Simulation summary

When a Zn atom (bonded to 4 O at 1.93 to 2.04 Å) in amorphous In-Zn oxide (In:Zn = 1:1) (defect-free, quenched sample 7) is calculated with HSE06 on r²SCAN geometries (remark: such values missed their lab check; a learned potential made the glass), the nuclear quadrupole coupling constant C_Q of ⁶⁷Zn is 11.6 MHz.
When a Zn atom (bonded to 4 O; 3.88 Å from the defect) at an O vacancy holding one H (charge -1; as H on metal; the missing O was bonded to 1 Ga and 3 Zn; nearest metals Ga at 1.6 Å, Zn at 1.8 Å, Zn at 2.1 Å, Zn at 2.7 Å and Ga at 3.2 Å) in non-crystalline Ga-Zn oxide of metal composition Ga:Zn = 1:5 is calculated with HSE06 on r²SCAN geometries (remark: such values missed their lab check; a learned potential made the glass; metals trap two of the electrons, and in HSE06 such forms are almost never as stable as charge +1), the nuclear quadrupole coupling constant C_Q of ⁶⁷Zn is 17.8 MHz.
We ran r²SCAN on a Zn atom (bonded to 3 O and 1 H; to 5 O without the defect; 1.73 Å from the defect) at an O vacancy holding one H (charge -1; as H on metal; the missing O was bonded to 4 Zn; nearest metals Zn at 1.7 Å, Zn at 1.7 Å, Zn at 1.9 Å, Zn at 2.3 Å and Zn at 3.2 Å) in non-crystalline In-Zn oxide of metal composition In:Zn = 1:2 (remark: such values missed their lab check; a learned potential made the glass; it may ionize in a larger cell; metals trap two of the electrons, and in HSE06 such forms are almost never as stable as charge +1; the sign means little, as η is near 1) and found that its nuclear quadrupole coupling constant C_Q of ⁶⁷Zn is -16.2 MHz and its EFG tensor asymmetry is 0.94.
We ran HSE06 on r²SCAN geometries on a Zn atom (bonded to 3 O; to 4 O without the defect; 2.68 Å from the defect) at an O vacancy (charge 0; the missing O was bonded to 1 In, 1 Ga and 2 Zn; nearest metals Ga at 1.6 Å, In at 1.6 Å, Zn at 2.7 Å, Zn at 2.9 Å and Ga at 3.1 Å) in amorphous 1:1:2 indium-gallium-zinc oxide (remark: such values missed their lab check; a learned potential made the glass) and found that its nuclear quadrupole coupling constant C_Q of ⁶⁷Zn is 55.6 MHz.
When a Zn atom (bonded to 4 O at 1.93 to 2.05 Å) in non-crystalline Ga-Zn oxide of metal composition Ga:Zn = 1:1 (quenched structure 6, no defects) is calculated with r²SCAN (remark: such values missed their lab check; a learned potential made the glass), the nuclear quadrupole coupling constant C_Q of ⁶⁷Zn is 18.9 MHz and the EFG tensor asymmetry is 0.40.
When a Zn atom (bonded to 5 O at 2.02 to 2.21 Å) in amorphous In-Ga-Zn oxide (In:Ga:Zn = 3:2:1) (defect-free, quenched sample 5) is calculated with HSE06 on r²SCAN geometries (remark: such values missed their lab check; a learned potential made the glass), the nuclear quadrupole coupling constant C_Q of ⁶⁷Zn is 20.2 MHz.
We ran r²SCAN on a Zn atom (bonded to 3 O; to 4 O without the defect; 2.51 Å from the defect) at interstitial H (charge -1; as a hydroxyl; nearest metals Ga at 2.4 Å, Zn at 2.5 Å, Ga at 2.8 Å, In at 2.8 Å and Zn at 3.0 Å) in amorphous 1:4:1 indium-gallium-zinc oxide (remark: such values missed their lab check; a learned potential made the glass; metals trap two of the electrons, and in HSE06 such forms are almost never as stable as charge +1) and found that its nuclear quadrupole coupling constant C_Q of ⁶⁷Zn is 22.8 MHz and its EFG tensor asymmetry is 0.27.
When a Zn atom (bonded to 4 O; 3.48 Å from the defect) at interstitial H (charge +1; as a hydroxyl; nearest metals Ga at 2.5 Å, Ga at 2.5 Å, In at 2.8 Å, In at 2.8 Å and Ga at 3.2 Å) in amorphous InGaZnO4 is calculated with r²SCAN (remark: such values missed their lab check; a learned potential made the glass; includes a lasting rearrangement of the glass), the nuclear quadrupole coupling constant C_Q of ⁶⁷Zn is 16.3 MHz and the EFG tensor asymmetry is 0.76.
When a Zn atom (bonded to 4 O; to 5 O without the defect; 2.24 Å from the defect) at an O vacancy holding one H (charge +1; as H on metal; the missing O was bonded to 3 In and 1 Zn; nearest metals In at 2.0 Å, Zn at 2.2 Å, In at 2.2 Å, In at 2.7 Å and Zn at 3.3 Å) in non-crystalline In-Zn oxide of metal composition In:Zn = 2:1 is calculated with LAK on r²SCAN geometries (remark: such values missed their lab check; a learned potential made the glass), the nuclear quadrupole coupling constant C_Q of ⁶⁷Zn is 27.2 MHz.
We ran HSE06 on r²SCAN geometries on a Zn atom (bonded to 4 O at 1.91 to 2.03 Å) (the 2nd highest in coupling of 3 such) in amorphous In-Zn oxide (In:Zn = 1:5) (defect-free, quenched sample 4) (remark: such values missed their lab check; a learned potential made the glass) and found that its nuclear quadrupole coupling constant C_Q of ⁶⁷Zn is -18.6 MHz.
We ran r²SCAN on a Zn atom (bonded to 4 O at 1.92 to 2.00 Å) in non-crystalline In-Zn oxide of metal composition In:Zn = 1:3 (quenched structure 5, no defects) (remark: such values missed their lab check; a learned potential made the glass) and found that its nuclear quadrupole coupling constant C_Q of ⁶⁷Zn is -14.9 MHz and its EFG tensor asymmetry is 0.79.
We ran LAK on r²SCAN geometries on a Zn atom (bonded to 4 O; 2.42 Å from the defect) at interstitial H (charge +1; as a hydroxyl; nearest metals Zn at 2.4 Å, Zn at 2.4 Å, Zn at 2.5 Å, In at 2.8 Å and Ga at 2.8 Å) in amorphous 1:3:6 indium-gallium-zinc oxide (remark: such values missed their lab check; a learned potential made the glass; includes a lasting rearrangement of the glass) and found that its nuclear quadrupole coupling constant C_Q of ⁶⁷Zn is 11.5 MHz.
We ran LAK on r²SCAN geometries on a Zn atom (bonded to 4 O; 3.28 Å from the defect) at interstitial H (charge -1; as H on metal; nearest metals Zn at 1.6 Å, Zn at 1.7 Å, Ga at 2.5 Å, Zn at 2.5 Å and Ga at 3.0 Å) in amorphous 2:1:3 indium-gallium-zinc oxide (remark: such values missed their lab check; a learned potential made the glass; usually not the lowest form at this charge) and found that its nuclear quadrupole coupling constant C_Q of ⁶⁷Zn is 22.8 MHz.
When a Zn atom (neighbours O at 1.95, 1.96 and 2.10 Å; H at 1.64 Å; nearest metal Ga at 2.91 Å; 1.64 Å from the defect) at an O vacancy holding one H (charge +1; as H on metal; the missing O was bonded to 2 Ga and 1 Zn; nearest metals Ga at 1.6 Å, Zn at 1.9 Å, Ga at 2.1 Å, Zn at 3.4 Å and Zn at 3.7 Å) in non-crystalline Ga-Zn oxide of metal composition Ga:Zn = 2:1 is calculated with r²SCAN (remark: such values missed their lab check; a learned potential made the glass), the nuclear quadrupole coupling constant C_Q of ⁶⁷Zn is 20.8 MHz and the EFG tensor asymmetry is 0.33.
We ran HSE06 on r²SCAN geometries on a Zn atom (bonded to 5 O at 2.02 to 2.13 Å) in amorphous In-Ga-Zn oxide (In:Ga:Zn = 5:1:6) (defect-free, quenched sample 7) (remark: such values missed their lab check; a learned potential made the glass) and found that its nuclear quadrupole coupling constant C_Q of ⁶⁷Zn is 23.3 MHz.
When a Zn atom (bonded to 4 O; 2.36 Å from the defect) at interstitial H (charge +1; as a hydroxyl; nearest metals Zn at 2.4 Å, Zn at 2.4 Å, Zn at 2.4 Å, Ga at 2.6 Å and Zn at 2.8 Å) in non-crystalline Ga-Zn oxide of metal composition Ga:Zn = 1:2 is calculated with HSE06 on r²SCAN geometries (remark: such values missed their lab check; a learned potential made the glass; includes a lasting rearrangement of the glass), the nuclear quadrupole coupling constant C_Q of ⁶⁷Zn is 33.0 MHz.